Calculated properties

At the r2SCAN+U level, triclinic Ac2CoPuO8 in P-1, no. 2 shows a formation energy of -2.7 eV/atom.
According to r2SCAN, monoclinic Ba2InGe in P2_1/m, no. 11 has a formation energy of -0.6 eV/atom.
According to r2SCAN, orthorhombic Y2Pd4Zn3 in Cmce, no. 64 has a formation energy of -0.8 eV/atom.
According to r2SCAN, orthorhombic Sr2Ga3 in Fdd2, no. 43 has a formation energy of -0.5 eV/atom.
At the r2SCAN+rVV10 level, monoclinic K2PbZn2Se4 in C2/m, no. 12 shows a formation energy of -1.0 eV/atom.
According to r2SCAN+U, cubic Ra2YbWO6 in Fm-3m, no. 225 has a formation energy of -3.0 eV/atom.
At the r2SCAN level, orthorhombic VPd6Au5 in Cmmm, no. 65 shows a formation energy of -0.2 eV/atom.
According to r2SCAN, tetragonal Li2CePrO2Se2 in P4mm, no. 99 has a formation energy of -2.6 eV/atom.
At the r2SCAN level, orthorhombic Co3PdGa4 in Pmmm, no. 47 shows a formation energy of -0.3 eV/atom.
At the r2SCAN+U level, orthorhombic KIn2CrF6 in Pnnm, no. 58 shows a formation energy of -2.6 eV/atom.
At the r2SCAN+U level, BaMnO(BO3) in Pnma shows a formation energy of -2.7 eV/atom.
According to r2SCAN+U, Li2Mn5O10 in P-1 has a formation energy of -2.0 eV/atom.
According to r2SCAN, monoclinic NaRhF4 in P2_1/c, no. 14 has a formation energy of -2.2 eV/atom.
At the r2SCAN level, monoclinic KOH·H2O in P2_1/c, no. 14 shows a formation energy of -1.3 eV/atom. In the lab, KOH(H2O) (phase not stated) shows a formation enthalpy of -179.6 kcal/mol (298 K).
At the r2SCAN+U level, orthorhombic Ce2Cl5F2 in Cmmm, no. 65 shows a formation energy of -2.9 eV/atom.
At the r2SCAN+rVV10 level, monoclinic BaAu2GeTe2Se2 in C2, no. 5 shows a formation energy of -0.7 eV/atom.
At the r2SCAN level, tetragonal Gd2Sc2Tl2O in I4/mmm, no. 139 shows a formation energy of -1.3 eV/atom.
According to r2SCAN+rVV10, monoclinic K2SmHoTe4 in P2/m, no. 10 has a formation energy of -1.7 eV/atom.
According to r2SCAN+rVV10, cubic Cs2CuAmBr6 in Fm-3m, no. 225 has a formation energy of -1.7 eV/atom.
At the r2SCAN level, tetragonal ZrPtAl5 in P4/mmm, no. 123 shows a formation energy of -0.7 eV/atom.
At the r2SCAN+U level, triclinic CuZn2WO6 in P1, no. 1 shows a formation energy of -1.7 eV/atom.
According to r2SCAN+U, triclinic Mg3Mn5O4(BO3)4 in P1, no. 1 has a formation energy of -2.5 eV/atom.
According to r2SCAN, trigonal CaCu2AgAs2 in P-3m1, no. 164 has a formation energy of -0.4 eV/atom.
According to r2SCAN, trigonal CaGeIrO6 in P-31c, no. 163 has a formation energy of -1.7 eV/atom.